crystal, system, theory, remark, result
C_i near the SiO2/4H-SiC(1-100) interface, "6.2 Å into the 4H-SiC from interface 2, bonded to 1 C + 2 Si at charge +2, bonded to 4 Si at charge -2", HSE06, one site in one model; the defect moves or rebonds away from this site; its depth differs with its charge; this method missed its lab check, "position of the -1/-2 charge transition level relative to the valence-band maximum of 4H-SiC 2.92 eV; E_CBM − ε(-1/-2) in 4H-SiC 0.22 eV; E(-1/-2) − E_V, with E_V of amorphous SiO2 5.40 eV; separation between the amorphous SiO2 conduction-band edge and the -1/-2 trap level, E_C − E_t 2.07 eV"
(0001) face of β-Si3N4 bearing 6.0 NH2 and 6.0 NH per 100 Å², "reaction N-SiH2(NHtBu)* + H → N-SiH(NHtBu)* + H2 (hydrogen abstraction by a radical; following N-H* + SiH2(NHtBu)2 → N-SiH2(NHtBu)* + tBuNH2; the grafted Si is bonded to one NH of the surface), 1.50 nm² cell", r2SCAN+rVV10, -, H···H distance at the TS (bond formation) 1.90 angstrom; TS bond length of the scissile Si-H bond 1.51 angstrom
Cl substituting for Ir at the Σ3 (112)[1-10] symmetric tilt grain boundary in CsCl-type IrAl, "substituting on the most compressed Ir site, one solute atom per 0.88 nm²", r2SCAN, not checked against measurements, impurity segregation energy with respect to a substitutional lattice site in bulk IrAl (negative if bound) -0.35 eV
monoclinic hafnium dioxide, "Sr-for-Hf substitution adjacent to interstitial H, charge 0, spin 1/2, about C1 symmetry, nucleus: O with 2 Hf at 2.03 to 2.10 Å, 1 O at 2.08 Å and 1 Sr at 2.36 Å, with the most spin", PBEsol on HSE06 geometries, this charge is never the stable one, ¹⁷O A_iso -36.8 MHz; ¹⁷O anisotropic HFCC A_aniso (A∥ = A_iso + 2A_aniso) -75.9 MHz; quadrupolar coupling constant χ of oxygen-17 -7.17 MHz; spin density integrated over the atom's Voronoi cell 0.480 electrons
gas-phase reaction CH3CH2NH2 → C2H4 + NH3, -, ωB97M-V//PBE0-D3(BJ), -, enthalpy change for the reaction at 298 K 61.1 kJ mol⁻¹
amorphous InGaZnO4 surface carrying 6.9 × 10¹⁴ OH/cm², "band of the bend of OH bonded to In and Zr (the 2nd highest in wavenumber of 3 such; one mode per cell) at the reacting site after the step O-ZrCl3* + H2O → O-ZrCl2(OH)* + HCl (earlier: ZrCl4 binds at O-H and loses Cl as HCl), 1.2 nm² cell", rev-vdW-DF2, "such values missed their lab check in r2SCAN+rVV10; one small patch, and a learned potential made the glass; other bonds also changed, which the equation doesn't show; the product may have lower forms", harmonic vibrational frequency 857 1/cm
amorphous In-Ga-Zn oxide (In:Ga:Zn = 2:1:3), "O atom (bonded to 1 In and 3 Zn; 3.31 Å from the defect) at an O vacancy (charge +2; the missing O was bonded to 2 In and 1 Zn; nearest metals Zn at 2.3 Å, In at 2.3 Å, In at 2.8 Å, In at 3.1 Å and In at 3.2 Å)", LAK on r2SCAN geometries, such values missed their lab check; a learned potential made the glass, C_Q (e²qQ/h) of ¹⁷O -1.50 MHz
"In-Ga-Zn oxide (amorphous, 4:1:1 metal atomic ratio)", "O atom (bonded to 2 In and 2 Zn; 3.68 Å from the defect) at an O vacancy with one H 3.6 Å away (charge -1; as H on metal; the missing O was bonded to 2 In, 1 Ga and 1 Zn; the metals nearest to the vacant site are Zn at 1.8 Å, In at 1.8 Å, Zn at 2.5 Å, In at 2.7 Å and In at 3.5 Å)", r2SCAN, "not checked against measurements; a learned potential made the glass; it may ionize in a larger cell; metals trap two of the electrons, and in HSE06 such forms are almost never as stable as charge +1; without the cell's charged background, about 0.2 eV higher per unit of positive charge; with the core hole its sign may differ", initial-state ΔBE(O 1s) vs. the O mean in the defect-free film 0.07 eV; initial-state oxygen 1s core-electron binding energy minus that of the same atom without the defect 0.03 eV
amorphous Ga-Zn-O with Ga:Zn = 2:1, "Ga atom (bonded to 4 O; 3.54 Å from the defect) at an O vacancy with one H 2.0 Å away (charge -1; as H on metal; the missing O was bonded to 2 Ga and 2 Zn; the metals nearest to the vacant site are Ga at 1.5 Å, Zn at 1.6 Å, Ga at 2.0 Å, Zn at 2.7 Å and Zn at 2.8 Å)", LAK on r2SCAN geometries, "such values missed their lab check; a learned potential made the glass; metals trap two of the electrons; the sign means little, as η is near 1", C_Q (e²qQ/h) of ⁷¹Ga -11.9 MHz
reaction Ir(CH2CHCHCH2)(Cp)* → Ir(CH2CHCHCH2)* + (Cp)* on Ir(111) precovered with 5.6 NH per nm², 1.61 nm² cell, harmonic transition-state theory on RPBE//rev-vdW-DF2, "the layer has a lower arrangement that the search missed; counts from the reactant's rearranged layer; the top may be too high, as its layer is in a higher form than the reactant's; the search may have missed a lower arrangement of the layer; DFT didn't follow the whole path; may be too fast, as any rise to the separated fragments isn't counted", "log10(reaction probability per collision from the gas) at 300 °C, site blocking by the layer ignored -34.0"
Bi4 on θ-TaN(0001) terminated by a full NH layer in place of the next N, unreacted with the surface, PBEsol, the same calculation in r2SCAN+rVV10 missed its lab check; an idealized termination, energy of the non-flat (heaped or upright) geometry referenced to the flat-lying geometry -1.62 eV
dissociation of adsorbed CH3CNHCH2 into adsorbed CH3CNHCH and H on the Co/Si-terminated CoSi2(110) surface, -, harmonic transition-state theory on RPBE//rev-vdW-DF2, -, "log10 k_fwd (s⁻¹) at 200 °C 7.3; log10 k_fwd (s⁻¹) at 300 °C 8.4; log10 k_fwd (s⁻¹) at 400 °C 9.2; log10(k_rev/s⁻¹) at 300 °C, per site at unit coverages 9.6"